formula & space group & system & theory & remark & result \\
\hline
Cd6SSe5 & Cmmm & (010) surface, 16.8 Å film & DFT-PBEsol & - & near-Fermi-level density of states (DOS, window half-width ≈ 0.2 eV) 0.271 states/eV per atom \\
Ba6Au3Sb2As & Immm & - & DFT (LDA) & doubtful: it includes the strain energy of another functional's geometry & ΔH_mix relative to Ba2AuSb (Fm-3m) and Ba2AuAs (Fm-3m) -0.877 meV per atom \\
Ca2AsH & P4/nmm & - & SCAN+rVV10 & - & hole effective mass (harmonic mean over directions) 0.571 m_0 \\
Mo2AsS2 & P21/m & (010)-oriented surface, 4.7 Å slab & r2SCAN+rVV10 & doubtful & work function Φ 4.46 eV \\
Ba2MgO3 & C2/c & point defect As_O (site 1 of 4), 1/12 substitution & DFT-HSE06 & - & calculated E_gap (HOMO-LUMO) 0.000 eV \\
TaW2Mo & Imm2 & - & r2SCAN+SOC & - & near-Fermi-level density of states (DOS, window half-width ≈ 0.4 eV) 0.390 states/eV per atom \\
ordered Zr0.5Ti0.5Pd7 & P4/mmm & point defect v_Pd^0 (site 3 of 5), 32-atom supercell, referenced to the pure elements & r2SCAN+SOC & doubtful: it includes the strain energy of another functional's geometry & formation energy 1.66 eV \\
HfZr2Se2Te4 & P1 & point defect As_Te (site 1 of 4), 1/16 substitution & rVV10 & - & near-Fermi-level density of states (DOS, window half-width ≈ 0.4 eV) 0.240 states/eV per atom \\
B20 CoSi & - & point defect Mn_Si, 1/16 substitution & DFT-r2SCAN & - & net μ_spin per cell 7.093 Bohr magnetons; maximum spin magnetic moment on a single atom 3.631 Bohr magnetons \\
TiNi7 & Fm-3m & neutral Ni vacancy (next to 10 Ni and 2 Ti), 32-atom cell, Ti-rich & MACE-MPA-0 (machine-learned potential) & - & formation energy 1.38 eV \\
PbCd3S4 & Pm & point defect v_Pb^0, 32-atom supercell, referenced to the pure elements & PET-OMat-S (machine-learned potential) & - & formation energy 1.74 eV \\
NiCuC4N4 & - & sheet & optB88-vdW & - & maximum spin magnetic moment on a single atom 0.591 Bohr magnetons \\
BeZnSn2As4 & I-42m & - & DFT-PBEsol & - & Hill shear modulus 36.60 GPa; polycrystalline Young's modulus (Hill) 92.40 GPa; elastic tensor component C11 100.7 GPa; elastic tensor component C12 47.24 GPa; elastic tensor component C13 48.27 GPa; elastic tensor component C33 93.83 GPa \\
Y3CuPd3Ga4 & Imm2 & - & DFT-r2SCAN & - & volumetric mass density 7.475 g/cc; mean distance to the closest neighbouring atom 2.660 Å; unit-cell parameter a 4.231 Å; b-axis lattice constant 14.14 Å; c-axis lattice parameter 6.894 Å; mean nearest-neighbour (NN) distance of palladium for a coordination number of 6 2.680 Å \\
B2 CoAl & - & - & DFT (LDA) & - & volume per atom 11.0 Å³ per atom \\
Ti6AuGa5 & Immm & (001)-oriented surface, 11.8 Å slab & DFT-HSE06 & - & calculated band gap 0.00 eV \\
Be2ZnSe3 & Cc & (010)-oriented surface, 16.9 Å slab & DFT-HSE06 & - & electron affinity 2.99 eV \\
HfTaSe & P4/nmm & point defect Mo_Ta, 1/8 substitution & HSE06+D3(BJ) & - & energy of substitution 0.05 eV \\
Pt2PdTe6 & P-31m & (10-10) surface, 12.1 Å film & r2SCAN+SOC & - & work function Φ 4.90 eV \\
MgMnTeSe & Pmm2 & - & DFT-r2SCAN & - & maximum spin magnetic moment on a single atom 4.334 Bohr magnetons; ΔH_mix relative to MgMnTe2 (P-4m2) and MgMnSe2 (P-4m2) 16.69 meV per atom \\
Zn2GeSiN4 & Pm & point defect N_Zn^0 (4-fold site), periodic cell with 32 atoms & DFT-HSE06 & - & calculated largest energy gap near the Fermi level 2.077 eV; calculated E_gap (HOMO-LUMO) 2.077 eV; net μ_spin per cell 1 Bohr magnetons; maximum spin magnetic moment on a single atom 0.406 Bohr magnetons \\
TaSi2 & P3112 & Fe substituting for Ta, 1 in 9 & DFT-r2SCAN & - & near-Fermi-level density of states (DOS, window half-width ≈ 0.4 eV) 0.289 states/eV per atom \\
Zr4O4Te3S & Cm & - & rev-vdW-DF2 & - & calculated band gap 0.00 eV \\
La3Ru2Cu4 & C2/m & (010) surface, 8.4 Å film & vdW-DF3-opt2 & doubtful: it includes the strain energy of another functional's geometry & surface energy σ 1.26 J/m2 \\